DFT results

Q: What does r2SCAN ΔSCF on r2SCAN+rVV10 geometries give for an N atom (in C6H16NSi; bonded to 2 C and Si) of reacted SiH3(NiPr2) (split into C6H16NSi (on O) and H (on Si)) on dried a-SiO2 with strained, exposed Si atoms and 1.4 free OH groups per nm² (coverage = 0.69/nm2) (remark: not checked against measurements; one small patch, and a learned potential made the glass; the surface is metastable, as it has a lower form; other products may be lower)?
A: The core-level N 1s binding-energy shift (relative to N bonded to 2 C and Si in gaseous SiH3(NiPr2)) is -0.10 eV, the initial-state part of the N 1s shift (relative to N bonded to 2 C and Si in gaseous SiH3(NiPr2)) is 0.56 eV and the final-state (screening) part of the N 1s shift (relative to N bonded to 2 C and Si in gaseous SiH3(NiPr2)) is -0.66 eV.

Task: estimate the r2SCAN ΔSCF result for carbon replacing silicon in beta-Si3N4 (space group #176) (charge 0, atom: N with 1 C at 1.52 Å and 2 Si at 1.76 to 1.77 Å, 1.5 Å from the defect) (remark: such values missed their lab check).
Answer: core-level N 1s binding-energy shift (relative to the same site in the perfect crystal) 0.54 eV, core-level N 1s binding-energy shift (relative to the mean over N's sites in the perfect crystal) 0.24 eV, initial-state part of the N 1s shift (relative to the same site in the perfect crystal) 0.73 eV and final-state (screening) part of the N 1s shift (relative to the same site in the perfect crystal) -0.19 eV